Crystal & Symmetry & System & Method & Remark & E_surf [J/m²] & measured \\
\hline
orthorhombic TiNiSi (100) surface & - & 9.2 Å thin film & MACE-MPA-0 (machine-learned potential) & - & 2.64 & - \\
tungsten iridium oxide (WIrO₄) & Cmmm, no. 65 & (010) surface plane, 10.1 Å thin film & MACE-MPA-0 (machine-learned potential) & - & 0.83 & - \\
Pb₃Sn₂S₄Se (11-20) surface & R3m, no. 160 & 6.4 Å thin film & PET-MAD-S 1.6 (machine-learned potential) & - & 0.48 & - \\
Ni-Cu compound NiCu₅ & C2/m, no. 12 & (010) surface plane, 7.2 Å thin film & r²SCAN & doubtful: it includes the strain energy of another functional's geometry & 1.86 & - \\
alpha-cristobalite SiO2 & P43212 & (001) surface, 7.0 Å film & GGA-PBEsol & - & 2.04 & SiO2 (amorphous): mean surface energy 0.259 J/m² (296 K, heat of solution) \\
Ag & Fm-3m & (110) surface, 8.6 Å film & EAM (force field) & - & 0.76 & Ag (Fm-3m): mean surface energy 1.1 J/m² (solid-vapour, at the melting point) \\
thorium germanide (Th₃Ge₂) & P4/mbm, no. 127 & (101) surface plane, 5.5 Å thin film & GGA-PBEsol & - & 1.63 & - \\
IrSbS (100) surface & Pmn2₁, no. 31 & 9.6 Å thin film & GGA-PBE & - & 1.36 & - \\
cobalt nickel silicide (Co₂NiSi₆) & P-3m1, no. 164 & (10-10) surface plane, 9.8 Å thin film & DFT-LDA & doubtful: it includes the strain energy of another functional's geometry & 2.22 & - \\
L10 AuCu (110) surface & P4/mmm, no. 123 & 6.2 Å thin film & GGA-PBE & - & 1.11 & - \\
ordered Hg₀.₂₅Zn₀.₇₅S (11-20) surface & P3m1, no. 156 & 3.9 Å thin film & PET-OMAD-S (machine-learned potential) & - & 0.30 & - \\
SnSi₄C₃Ge₂ (11-20) surface & R3m, no. 160 & 7.0 Å thin film & GGA-PBEsol & doubtful: it includes the strain energy of another functional's geometry & 0.95 & - \\
CsRb3 & Fm-3m & (110) surface, 4.0 Å film & r²SCAN & doubtful: it includes the strain energy of another functional's geometry & 0.09 & - \\
TaWMoP3 & P3m1 & (11-20) surface, 9.7 Å film & PET-OMat-S (machine-learned potential) & - & 2.28 & - \\
Pt₃S₂Se₄ (010) surface & C2/m, no. 12 & 3.7 Å thin film & GGA-PBE & doubtful: it includes the strain energy of another functional's geometry & 0.56 & - \\
Rh-Ni-Al compound RhNiAl₂ & P4/mmm, no. 123 & (110) surface plane, 6.3 Å thin film & GGA-PBE & - & 1.62 & - \\
indium copper oxide (InCu₃O₂) & R-3m, no. 166 & (0001) surface plane, 9.8 Å thin film & GGA-PBEsol & - & 0.17 & - \\
tantalum molybdenum carbide (Ta₅MoC₆) & C2/m, no. 12 & (100) surface plane, 9.4 Å thin film & r²SCAN & doubtful: it includes the strain energy of another functional's geometry & 3.22 & - \\
3R-CuRhO₂ (10-10) surface & - & 4.5 Å thin film & GGA-PBE & - & 0.94 & - \\
ordered Ta₀.₇₅Nb₀.₂₅C (010) surface & C2/m, no. 12 & 6.3 Å thin film & GGA-PBEsol & - & 3.60 & - \\
Fe-Co compound Fe₂Co & Fmmm, no. 69 & (010) surface plane, 7.9 Å thin film & EAM (force field) & - & 1.66 & - \\
zirconium silicate (100) surface & I-4m2, no. 119 & 7.4 Å thin film & GGA-PBEsol & - & 0.74 & - \\
D019 WCo3 & P63/mmc & (0001) surface, 6.1 Å film & EAM (force field) & - & 1.95 & - \\
W₂MoGeSi₅ (010) surface & Cm, no. 8 & 6.8 Å thin film & r²SCAN & doubtful: it includes the strain energy of another functional's geometry & 2.28 & - \\